Calculated properties

An In atom (neighbours O at 2.05, 2.14, 2.17, 2.22 and 2.27 Å; nearest metal In at 3.22 Å; 4.26 Å from the defect) at an O vacancy (charge +1; the missing O was bonded to 3 In and 1 Ga; nearest metals In at 1.5 Å, In at 2.1 Å, In at 2.4 Å, Ga at 2.8 Å and In at 3.6 Å) in amorphous InGaZnO4 (cooled at 270 K/ps) was studied in LAK on r²SCAN geometries (remark: a learned potential made the glass; this form is never the stable one in HSE06), where its Ns↑ − Ns↓ in the atom's PAW sphere equals 0.005 electrons, its on-site p spin magnetisation within the PAW radius equals 0.003 electrons and its d-orbital spin population in the atom's PAW sphere equals 0.001 electrons.

A Ga atom (neighbours O at 1.83, 1.86, 1.86 and 1.89 Å; nearest metal Zn at 2.91 Å; 5.05 Å from the defect) at an O vacancy (charge +1; the missing O was bonded to 4 Zn; nearest metals Zn at 1.8 Å, Zn at 2.3 Å, Zn at 2.5 Å, Zn at 2.7 Å and Zn at 3.1 Å) in amorphous Ga-Zn oxide (Ga:Zn = 1:5) was studied in r2SCAN (remark: a learned potential made the glass; it may ionize in a larger cell; this form is never the stable one in HSE06), where its Ns↑ − Ns↓ in the atom's PAW sphere equals 0.005 electrons, its on-site p spin magnetisation within the PAW radius equals 0.004 electrons and its d-orbital spin population in the atom's PAW sphere equals 0.001 electrons.

Within LAK on r²SCAN geometries, a Zn atom (neighbours O at 1.88, 1.98, 1.99 and 2.05 Å; nearest metal Zn at 2.83 Å; 4.65 Å from the defect) at an O vacancy (charge +1; the missing O was bonded to 1 Ga and 3 Zn; nearest metals Zn at 1.6 Å, Zn at 1.7 Å, Zn at 2.4 Å, Ga at 3.1 Å and Ga at 3.3 Å) in amorphous gallium-zinc oxide (1:1 Ga:Zn) (remark: a learned potential made the glass; this form is never the stable one in HSE06) is found to have a Ns↑ − Ns↓ in the atom's PAW sphere of 0.002 electrons, an on-site p spin magnetisation within the PAW radius of 0.002 electrons and a d-orbital spin population in the atom's PAW sphere of 0.001 electrons.

Within LAK on r²SCAN geometries, a Ga atom (neighbours O at 1.80, 1.82 and 1.86 Å; nearest metal Zn at 2.91 Å; 1.6 Å from the defect) with the most spin in its sphere at an O vacancy (charge +1; the missing O was bonded to 1 In, 1 Ga and 2 Zn; nearest metals Ga at 1.6 Å, In at 2.1 Å, Zn at 2.2 Å, Zn at 2.9 Å and Zn at 2.9 Å) in amorphous indium gallium zinc oxide with an atomic ratio of In:Ga:Zn = 5:1:6 (remark: a learned potential made the glass; it may ionize in a larger cell; this form is never the stable one in HSE06) is found to have a Ns↑ − Ns↓ in the atom's PAW sphere of 0.041 electrons, an on-site p spin magnetisation within the PAW radius of 0.071 electrons and a d-orbital spin population in the atom's PAW sphere of 0.013 electrons.

Within r2SCAN, an O atom (neighbours Ga at 1.90 Å (which has 4 O), In at 2.04 Å (4 O), In at 2.21 Å (6 O), In at 2.48 Å (6 O); 3.36 Å from the defect) at an O vacancy (charge +1; the missing O was bonded to 3 In and 1 Ga; nearest metals In at 1.9 Å, In at 2.1 Å, Ga at 2.2 Å, In at 2.7 Å and Ga at 3.3 Å) in amorphous In-Ga oxide (In:Ga = 2:1) (remark: a learned potential made the glass; this form is never the stable one in HSE06) is found to have a Ns↑ − Ns↓ in the atom's PAW sphere of 0.005 electrons and an on-site p spin magnetisation within the PAW radius of 0.049 electrons.

An In atom (neighbours O at 2.06, 2.12, 2.15, 2.18 and 2.57 Å; nearest metal Ga at 3.08 Å; 2.17 Å from the defect) at an O vacancy (charge +1; the missing O was bonded to 3 In; nearest metals In at 1.9 Å, In at 2.2 Å, In at 2.3 Å, Ga at 3.0 Å and Zn at 3.1 Å) in amorphous indium gallium zinc oxide with an atomic ratio of In:Ga:Zn = 4:2:3 was studied in r2SCAN (remark: a learned potential made the glass; it may ionize in a larger cell; this form is never the stable one in HSE06), where its Ns↑ − Ns↓ in the atom's PAW sphere equals 0.022 electrons, its on-site p spin magnetisation within the PAW radius equals 0.016 electrons and its d-orbital spin population in the atom's PAW sphere equals 0.005 electrons.

An In atom (neighbours O at 2.12, 2.16, 2.22, 2.24 and 2.35 Å; nearest metal Zn at 3.05 Å; 1.95 Å from the defect) with the most spin in its sphere at an O vacancy (charge +1; the missing O was bonded to 1 In and 2 Zn; nearest metals In at 2.0 Å, Zn at 2.0 Å, Zn at 2.5 Å, In at 3.4 Å and In at 3.4 Å) in amorphous In-Ga-Zn oxide (In:Ga:Zn = 1:3:2) was studied in r2SCAN (remark: a learned potential made the glass; this form is never the stable one in HSE06), where its Ns↑ − Ns↓ in the atom's PAW sphere equals 0.103 electrons, its on-site p spin magnetisation within the PAW radius equals 0.073 electrons and its d-orbital spin population in the atom's PAW sphere equals 0.010 electrons.

Within r2SCAN, a Ga atom (neighbours O at 1.87, 1.90 and 1.90 Å; H at 1.72 Å; nearest metal Ga at 2.89 Å; 1.57 Å from the defect) at an O vacancy holding one H (charge 0; as H on metal; the missing O was bonded to 3 Ga; nearest metals Ga at 1.6 Å, Ga at 2.0 Å, Ga at 2.1 Å, Ga at 3.3 Å and Ga at 3.4 Å) in amorphous Ga2O3 (remark: a learned potential made the glass; this form is never the stable one in HSE06) is found to have a Ns↑ − Ns↓ in the atom's PAW sphere of 0.030 electrons, an on-site p spin magnetisation within the PAW radius of 0.029 electrons and a d-orbital spin population in the atom's PAW sphere of 0.014 electrons.

An O atom (neighbours Ga at 1.83 Å (which has 3 O), Zn at 2.00 Å (4 O), Zn at 2.07 Å (4 O), Ga at 2.13 Å (5 O); 2.98 Å from the defect) at an O vacancy (charge +1; the missing O was bonded to 2 Ga and 1 Zn; nearest metals Ga at 1.7 Å, Ga at 1.7 Å, Zn at 2.2 Å, Zn at 2.7 Å and Zn at 3.6 Å) in amorphous gallium-zinc oxide (1:2 Ga:Zn) was studied in HSE06 on r²SCAN geometries (remark: a learned potential made the glass; this form is never the stable one in HSE06), where its Ns↑ − Ns↓ in the atom's PAW sphere equals 0.004 electrons and its on-site p spin magnetisation within the PAW radius equals 0.070 electrons.

An In atom (neighbours O at 2.11, 2.12, 2.13, 2.21 and 2.32 Å; nearest metal Zn at 3.10 Å; 2.49 Å from the defect) at an O vacancy (charge +1; the missing O was bonded to 2 In and 2 Zn; nearest metals Zn at 1.8 Å, In at 2.2 Å, In at 2.5 Å, Zn at 2.6 Å and Ga at 3.3 Å) in amorphous indium gallium zinc oxide with an atomic ratio of In:Ga:Zn = 1:1:2 was studied in LAK on r²SCAN geometries (remark: a learned potential made the glass; this form is never the stable one in HSE06), where its Ns↑ − Ns↓ in the atom's PAW sphere equals 0.012 electrons, its on-site p spin magnetisation within the PAW radius equals 0.008 electrons and its d-orbital spin population in the atom's PAW sphere equals 0.006 electrons.

Within HSE06 on r²SCAN geometries, an O atom (neighbours Zn at 1.98 Å (which has 4 O), In at 2.08 Å (4 O), Ga at 2.20 Å (4 O), In at 2.39 Å (6 O); 1.7 Å from the defect) at an O vacancy holding one H (charge 0; as H on metal; the missing O was bonded to 2 In and 2 Ga; nearest metals In at 1.7 Å, Zn at 1.8 Å, Ga at 2.2 Å, Ga at 3.2 Å and Ga at 3.6 Å) in amorphous In-Ga-Zn oxide (In:Ga:Zn = 2:3:1) (remark: a learned potential made the glass; it may ionize in a larger cell; this form is never the stable one in HSE06) is found to have a Ns↑ − Ns↓ in the atom's PAW sphere of 0.007 electrons and an on-site p spin magnetisation within the PAW radius of 0.094 electrons.

Within r2SCAN, a Zn atom (neighbours O at 1.90, 1.92, 1.99 and 2.08 Å; nearest metal Ga at 2.72 Å; 4.28 Å from the defect) at an O vacancy (charge +1; the missing O was bonded to 2 Ga and 2 Zn; nearest metals Ga at 1.8 Å, Zn at 1.9 Å, Ga at 2.4 Å, Zn at 2.4 Å and Ga at 3.5 Å) in amorphous indium gallium zinc oxide with an atomic ratio of In:Ga:Zn = 1:3:6 (remark: a learned potential made the glass; this form is never the stable one in HSE06) is found to have a Ns↑ − Ns↓ in the atom's PAW sphere of 0.002 electrons, an on-site p spin magnetisation within the PAW radius of 0.002 electrons and a d-orbital spin population in the atom's PAW sphere of 0.002 electrons.